Computed values

With r2SCAN, we obtain for Sr2Hg in Pnma a calculated density of 5.42 g/cm3, a formation energy ΔE_cp relative to the most competing phases of 18 meV/atom, an E_coh of 1.75 eV atom⁻¹ and a D(E_F) of 0.97 per eV per atom. With r2SCAN, we obtain for SrY2Te3 in P63/mmc a calculated density of 5.64 g/cm3, a formation energy ΔE_cp relative to the most competing phases of 58 meV/atom, an E_coh of 4.47 eV atom⁻¹ and a D(E_F) of 0.49 per eV per atom.